DFT results

We ran harmonic transition-state theory on optB88-vdW//rev-vdW-DF2 on the reaction Ru(C2H5)Cp(CO)* → Ru(C2H5)(CO)* + (Cp)* on Ru(10-11) (remark: the same calculation in rev-vdW-DF2 missed its lab check on barriers; a bond is so stretched that an adsorbate may be little more than its pieces; the barrier may be far too high, as the path may not begin at the reactant's lowest pose; the path may not begin at the reactant's pose) and found that its lg(k_fwd/s⁻¹) at 200 °C is 2.5, its lg(k_fwd/s⁻¹) at 300 °C is 4.3 and its lg(k_fwd/s⁻¹) at 400 °C is 5.5. When a Ga atom (neighbours O at 1.86, 1.93 and 1.94 Å; nearest metal Zn at 2.84 Å; 1.7 Å from the defect) with the most spin in its sphere at an O vacancy (charge +1; the missing O was bonded to 1 Ga and 3 Zn; nearest metals Ga at 1.7 Å, Zn at 2.1 Å, Zn at 2.4 Å, Zn at 2.7 Å and Zn at 3.3 Å) in amorphous In-Ga-Zn-O (In:Ga:Zn = 1:3:6) is calculated with HSE06 on r²SCAN geometries (remark: not checked against measurements; a learned potential made the glass; this method's Ga and In couplings were 30 to 70% too small in two measured radicals; the isotropic part lacks core polarization; this form is never the stable one in HSE06), the isotropic ⁶⁹Ga hyperfine interaction A_iso is 2899 MHz, the ⁶⁹Ga hyperfine tensor eigenvalue closest to zero is 2837 MHz, the intermediate-magnitude principal value of the ⁶⁹Ga hyperfine tensor is 2841 MHz and the largest-magnitude principal value of the ⁶⁹Ga hyperfine tensor is 3019 MHz. We ran PBEsol ΔSCF on r²SCAN+rVV10 geometries on an O atom (bonded to O, and to Ti of the surface; one of 2 alike) of intact adsorbed O2 on TiN(111) slab capped by a complete O plane in place of the next N plane, with one O–H bond per three capping O atoms (coverage 1.08 per nm²) (remark: not checked against measurements; an idealized termination; at best metastable, as a reacted form is lower; a bond of the surface opens) and found that its O 1s CLS relative to O coordinated to 2 H in an isolated H2O molecule, with the pre-adsorption surface work function added is -4.87 eV. We ran DD-RSH-CAM on interstitial Si in zinc-blende AlAs (remark: the guest may have taken a host atom's site) and found that its Si–As nearest-neighbour bond length for charge +4 is 2.37 Å. We ran transition-state theory on HSE06-D3(BJ)//r²SCAN+rVV10 on the reaction HfCl4 → HfCl3* + Cl* at a full inhibitor layer of (dimethylamino)trimethylsilane (bound by SiMe3(NMe2) + H* → SiC3H9* + C2H7N; 2.8 per nm²), less one molecule per cell, on native copper oxide modeled as Cu2O(100) with 5.6 bridging OH nm⁻² (1.43 nm² cell, gas at 10 Pa) (remark: not checked against measurements; from a constrained structure, not a true saddle; with estimated vibrations) and found that its Arrhenius activation energy E_a with the adsorbed state as initial state, T = 250 °C is 0.43 eV, its log10 of the forward rate constant from the adsorbed state (s⁻¹) at 250 °C is 9.9, its log10 of the rate constant of the reverse reaction in s⁻¹ at 250 °C is 5.4 and its log₁₀ of the forward reaction rate per surface site (s⁻¹) at 250 °C, back reaction ignored is 4.1. We ran B2GP-PLYP-D3(BJ)//ωB97X-D3(BJ) on the gas-phase dissociation GaCl3(NHMe2) → GaCl2(NHMe2) + Cl (remark: not checked against measurements) and found that its BDE(0 K) is 4.55 eV. When an O atom (bonded to 2 In and 1 Ga; 2.98 Å from the defect) at an O vacancy holding one H (charge +1; as H on metal; the missing O was bonded to 2 Ga and 1 Zn; nearest metals Ga at 1.8 Å, Ga at 2.1 Å, Zn at 2.7 Å, In at 3.6 Å and In at 3.9 Å) in low-density non-crystalline InGaZnO4 (mass density 5.24 g/cm³) is calculated with HSE06 on r²SCAN geometries (remark: such values missed their lab check; a learned potential made the glass), the NQCC C_Q for ¹⁷O is 4.65 MHz. When tetragonal (P42/nmc) HfO2 with Ba on 3.12% of the cation sites and compensating vacancies on 1.56% of the O sites (clamped to the polar phase's (111) plane at +1% biaxial strain, in its own lowest orientation, one quasi-random Hf31BaO63 cell) is calculated with r²SCAN+rVV10 (remark: not checked against measurements; the tetragonal cell is distorted, and is tetragonal only on average), the direction-averaged optical permittivity is 4.74. We ran PBEsol on Mg_Mo at the 1/2⟨111⟩ screw dislocation in Mo in Im-3m (Burgers vector 1/2⟨111⟩, line along ⟨111⟩, one defect per 8.1 Å of line) and found that its Mg nearest-neighbour distance at the dislocation core is 2.68 Å, its net charge of Mg at the dislocation core from Löwdin population analysis is 1.14 e, its distance of the lowest-energy site from the dislocation core centre is 1.6 Å and its excess Voronoi cell volume at its preferred segregation site in the solute-free core is 3.3 %. When the reaction cyclo[CH2CH2CH2CHCH]* → cyclo[CH2CH2CHCHCH]* + H* on Sc/Si-terminated ScSi(010) (axes c < a < b) is calculated with RPBE//rev-vdW-DF2 (remark: not checked against measurements; the program warned about an electronic state), the reaction energy for separately adsorbed reactants and products is -0.18 eV. When crystalline Fe(PH3)(CO)4 (molecular crystal, space group Cc, 2 formula units per primitive cell) is calculated with r²SCAN-D4//rev-vdW-DF2 (remark: the same calculation in rev-vdW-DF2 missed its lab check on differences between like compounds; melting and decomposition are ignored; this method overstates metal-organics' vapor pressures, on average over tenfold), the log₁₀[p_vap(-50 °C)/Pa] is -1.9, the log₁₀[p_vap(0 °C)/Pa] is 1.3, the log₁₀[p_vap(25 °C)/Pa] is 2.5, the log₁₀[p_vap(50 °C)/Pa] is 3.5 and the sublimation temperature at 1 Torr vapor pressure is 290 K. We ran rev-vdW-DF2 on the (101) face of nickel silicide Ni2Si in Pnma (outer planes as cut: Si/Ni/Ni/Ni at depths of 0.0/0.3/0.6/0.7 Å, axes: 5.0 × 3.7 × 7.0 Å) (remark: not checked against measurements) and found that its surface formation energy is 2.07 J m-2. When the complex formed by C on a lattice site and S on a lattice site in diamond cubic Si (charge +1, spin 1/2, about C3v symmetry) is calculated with r²SCAN on HSE06 geometries (remark: sensitive to the k-mesh), the integrated spin density summed over all C sites is 0.54 electrons, the integrated spin density summed over all S sites is 0.02 electrons and the integrated spin density summed over all Si sites is 0.44 electrons. We ran r²SCAN on HSE06 geometries on the complex formed by B on the Si site and B on the Si site in α-quartz O2Si in P3221 (charge -1, spin 1/2, about C1 symmetry, nucleus: B with 4 O at 1.42 to 1.61 Å, part of the defect, 1.61 Å from the atom with the most spin) (remark: in a test radical the isotropic part was over 25% off the all-electron value) and found that its isotropic hyperfine parameter a for ¹¹B is -15.4 MHz and its dipolar hyperfine coupling T of ¹¹B (A∥ = a_iso + 2T) is 2.69 MHz. When Hf2Al intermetallic in I4/mcm is calculated with r²SCAN+rVV10//rev-vdW-DF2, the enthalpy of formation at 298 K (harmonic approximation) is -0.307 eV/atom. When interstitial N next to interstitial N in monoclinic HfO2 in P21/c (charge +2, on the O site with 3 Hf at 2.04 to 2.14 Å) is calculated with r²SCAN (remark: such values missed their lab check), the O 1s binding energy shift relative to defect-free bulk in the initial-state approximation (single atom 4.6 Å from the defect centre) is 0.69 eV. When LaGa6 intermetallic in P4/nbm (r2SCAN structure) is calculated with PBEsol, the areal ballistic conductance for transport normal to the (001) plane is 0.192 ×10¹⁵ S/m², the areal ballistic conductance for transport normal to the (100) plane is 0.297 ×10¹⁵ S/m², the areal ballistic conductance for transport normal to the (110) plane is 0.325 ×10¹⁵ S/m², the areal ballistic conductance for transport normal to the (101) plane is 0.271 ×10¹⁵ S/m² and the areal ballistic conductance for transport normal to the (111) plane is 0.299 ×10¹⁵ S/m². We ran transition-state theory with Eckart tunneling on PW6B95-D3(BJ)//ωB97X-D3(BJ) on the gas-phase formation of BCl2NH2 and HCl from BCl3 and NH3 by protonolysis (remark: the same calculation in ωB97M-V missed its lab check on rates) and found that its log10 rate constant (cm3 molecule-1 s-1, 100 °C, high-P limit) is -16.2, its log10 rate constant (cm3 molecule-1 s-1, 200 °C, high-P limit) is -15.5, its log10 rate constant (cm3 molecule-1 s-1, 300 °C, high-P limit) is -15.1 and its log10 rate constant (cm3 molecule-1 s-1, 400 °C, high-P limit) is -14.7. When a regular Si-Si bond near the interface of nitrided SiO2 on Si(001) (1.2 Å into the Si from interface 1, total charge 0, reaction: Si-Si + HCl → Si-Cl + H-Si) is calculated with HISS (remark: one path at one site in one model; a route with other bond changes is lower; more than one step, with one saddle converged; not checked against measurements), the E_a,fwd is 1.93 eV and the backward barrier is 1.96 eV. When hfac ligand loss on Cu(111) (CuO(hfac)* → CuO* + hfac*) (hfac: hexafluoroacetylacetonate) is calculated with rev-vdW-DF2, the d(Cu–O) at the transition state for the bond being cleaved is 2.64 Å, the imaginary frequency of the transition state (magnitude, rigid slab) is 35 1/cm, the net charge on the adsorbate at the saddle point (Bader partitioning) is -1.41 e and the E_ZPE(TS) − E_ZPE(IS) is -0.04 eV. We ran HSE06-D3//r²SCAN+rVV10 on MeOH adsorbed on fluorinated bixbyite In2O3(111), with 3.4 bridging F per nm² (coverage 0.56 per nm², intact) (remark: not checked against measurements) and found that its adsorption energy E_ads (negative = exothermic) is -1.27 eV. When an H atom (of a hydroxyl; nearest O at 0.989 and 1.80 Å; its O has In at 2.16 Å (which has 6 O), In at 2.20 Å (5 O), Ga at 2.26 Å (6 O)) at interstitial H (charge +1; as a hydroxyl; nearest metals Ga at 2.3 Å, In at 2.5 Å, In at 2.5 Å, Ga at 2.7 Å and Ga at 2.9 Å) in In-Ga-O in the amorphous phase (In:Ga at. ratio 1:2) is calculated with r²SCAN (remark: such values missed their lab check, which had only other elements; a learned potential made the glass), the electric quadrupole coupling constant C_Q of the ²H nucleus is 0.218 MHz and the EFG asymmetry parameter η is 0.07. We ran r²SCAN on r²SCAN+rVV10 geometries on a surface Ti atom (bonded to 8 Si, and to Cl and Ti of the adsorbate; level with the adsorbate-free surface's top heavy atom; one of 2 alike) beside reacted TiCl4 (split into Cl3Ti (on Si and Ti) and Cl (on Ti)) on bare C54-TiSi2(001) (coverage 0.64 per nm²) (remark: the thin slab distorts; the surface is metastable, as it has a lower form; other products may be lower) and found that its Q_Bader of Ti (ground state) is 1.32 e and its Bader charge on core-ionised Ti, counting the hole's positive charge is 0.92 e. We ran HSE06 on r²SCAN+rVV10 geometries on CuInP2S6-type monolayer CuInP2S6 (at +1% biaxial strain, in a form with no polar shift, on the polar form's lattice) (remark: not checked against measurements) and found that its relative energy with respect to the polar structure is 266.51 meV per 10-atom cell. We ran PBEsol on the band of the bend of OH bonded to Ge and Hf (the lower in wavenumber of 2 such; one mode per cell) at the reacting site after the step O-H* + HfCl4 → O-HfCl3* + HCl on germanium (100)-(2×1) surface with one OH group and one hydrogen atom per dimer and the groups lined up on one side of the row (1.3 nm² cell) (remark: the product may have lower forms) and found that its harmonic wavenumber is 574 1/cm. We ran DD-PBE0 on HSE06 geometries on O on C's site in 3C-SiC in F-43m (3C polytype, charge +1, spin 1/2, about Td symmetry, nucleus: Si with 4 C at 1.88 to 1.92 Å, 2.99 Å from the atom with the most spin, mean of 12 alike) (remark: the cell is far too small for this state; the isotropic part lacks core polarization) and found that its Si-29 contact hyperfine constant is -0.90 MHz and its ²⁹Si dipolar hyperfine coupling T (A∥ = a_iso + 2T) is -0.38 MHz. We ran harmonic transition-state theory on RPBE//rev-vdW-DF2 on the reaction HI* → H* + I* on Ru/Si-terminated CsCl-type RuSi(110) (remark: the saddle is mainly another motion than the bond's breaking) and found that its lg(k_fwd/s⁻¹) at 200 °C is 11.9, its lg(k_fwd/s⁻¹) at 300 °C is 11.9, its lg(k_fwd/s⁻¹) at 400 °C is 12.0, its log10(k_rev/s⁻¹) at 300 °C, per site at unit coverages is 2.1 and its log10 of the reactive uptake coefficient per gas-surface collision at T = 300 °C is -3.1. We ran rev-vdW-DF2 on N2 on Co(0001) (remark: this method missed its lab check) and found that its E_ads (negative if bound) is -0.58 eV and its ΔE_form (ref. NH3(g) and H2(g)) is 1.11 eV. We ran r²SCAN+rVV10 on a pseudomorphic Pd overlayer on Rh(100) and found that its film strain from lattice mismatch, own FCC (100) reference (+ = tensile, − = compressive) is -2.6 %. We ran CCSD(T)//ωB97X-D3(BJ) on the gas-phase dissociation MoCp(NH2) → Mo(NH2) + Cp (remark: not checked against measurements; a structure keeps a stray imaginary mode) and found that its BDE(0 K) is 4.05 eV. When the gas-phase reaction Ta(NMe2)3 → Ta(NMe2)2 + NMe2 is calculated with ωB97M(2)//PBE0-D3(BJ) (remark: not checked against measurements), the DH_298 (bond dissociation enthalpy) is 370.6 kJ mol⁻¹. When the Si–O bond-breaking reaction of the NH2O⁻ anion with the silylated oxide or low-κ film model cluster Si(CH3)3-OSi(OH)3 in water (3 further explicit waters, etchant at 1 mol/L, associative path) is calculated with LC-ωPBE-D3(BJ)/SMD//B3LYP-D4 (remark: this method missed its lab check), the free energy of the pre-reaction complex with respect to the isolated reactants at 25 °C is -24.2 kJ mol⁻¹, the Gibbs free energy of the first transition state (Si-O bond formation) relative to the separated reactants at 25 °C is 72.4 kJ mol⁻¹, the relative Gibbs energy of the intermediate adduct (25 °C, separated reactants taken as zero) is 49.5 kJ mol⁻¹, the relative free energy of TS2 at 25 °C (Si-O cleavage, separated reactants taken as zero) is 66.9 kJ mol⁻¹ and the relative free energy of the product complex (PC) at 25 °C, with the sum of the isolated reactants set to zero is 15.2 kJ mol⁻¹.